DFT results

The point defect Cᵢ in β-Si₃N₄ (charge +4, atom: N with 1 C at 1.38 Å and 3 Si at 1.91 to 1.95 Å, 1.4 Å from the defect) was studied in HSE06 ΔSCF on r²SCAN geometries (remark: such values missed their lab check), where its N 1s binding energy shift with respect to the corresponding site in the pristine bulk equals 4.89 eV and its N 1s binding energy minus its site-averaged value in the defect-free lattice equals 4.59 eV.